Calculated properties

Calculations on the (100) monoclinic MgSiO₃ surface (C2/m) (film thickness 6.2 Å) with GGA-PBEsol yield a surface energy σ of 0.23 J m⁻².